## amorphous InGaZnO4 of low density (4.75 g/cm³), H atom (neighbours Zn at 1.62 Å (which has 3 O), In at 1.93 Å (4 O), In at 2.22 Å (3 O); nearest O at 2.50 and 2.55 Å) at an O vacancy holding one H (charge -1; as H on metal; the missing O was bonded to 3 In; nearest metals In at 1.7 Å, In at 1.7 Å, In at 2.2 Å, Zn at 3.1 Å and Zn at 3.3 Å)
HSE06 on r2SCAN geometries results
remark: such values missed their lab check, which had only other elements; a learned potential made the glass; it may ionize in a larger cell; metals trap two of the electrons, and in HSE06 such forms are almost never as stable as charge +1; the sign means little, as η is near 1
²H C_Q: -0.052 MHz
EFG tensor asymmetry: 0.95

## amorphous In-Ga-Zn-O (In:Ga:Zn = 3:2:1), H atom (neighbours Ga at 1.68 Å (which has 3 O), In at 1.92 Å (5 O); nearest O at 2.46 and 2.74 Å; H at 2.17 Å) at an O vacancy holding two H (charge 0; as two H on metals; the missing O was bonded to 2 In and 2 Ga; nearest metals Ga at 1.6 Å, Ga at 1.9 Å, In at 2.9 Å, In at 3.4 Å and In at 3.5 Å)
HSE06 on r2SCAN geometries results
remark: such values missed their lab check, which had only other elements; a learned potential made the glass; includes a lasting rearrangement of the glass
²H C_Q: 0.065 MHz
EFG tensor asymmetry: 0.30